compound, symmetry, case, functional, electron affinity [eV]
(105)-oriented tetragonal BaO2 surface, No. 139, "a half-occupied layer of BaO2 termination above BaO2, from the bulk band edges", r2SCAN, 1.20
(010)-oriented Ba2Cd2Sb3 surface, No. 12, "Ba2Cd2Sb3 termination above Ba2Cd2Sb3, from the bulk band edges", HSE06, 3.09